A (101)-oriented surface of IrAuSn4 (P4/mmm) (7.5 Å film) was studied in r²SCAN, where its electron work function equals 4.33 eV. A (110)-oriented surface of MgYPdAg (F-43m) (16.8 Å film) was studied in GGA-PBEsol, where its electron work function equals 3.43 eV. A (001) film of Pt3AgCu8 (about 13 Å thick ({111} on the underlying cubic axes), with Ir for the outermost Cu) was studied in HISS (remark: doubtful: the cells may differ in a second way, such as a distortion that only some of them made, so their differences needn't come from the stated change), where its electron work function equals 5.63 eV. A (010)-oriented surface of Au4Al (Cmmm) (9.7 Å film) was studied in HSE06 (remark: doubtful), where its electron work function equals 4.91 eV. A (311)-oriented surface of L12 Ni3Ge (Pm-3m) (5.3 Å film) was studied in GGA-PBEsol, where its electron work function equals 4.67 eV. A (100)-oriented surface of Ag7Al3 (P-1) (7.8 Å film) was studied in optB88-vdW, where its electron work function equals 4.29 eV. A (100)-oriented surface of Ni3Sn2Sb (Cmcm) (11.8 Å film) was studied in GGA-PBEsol, where its electron work function equals 4.58 eV. Within r²SCAN, a (10-10)-oriented surface of ScPdGa (P-62m) (12.6 Å film) is found to have an electron work function of 3.78 eV.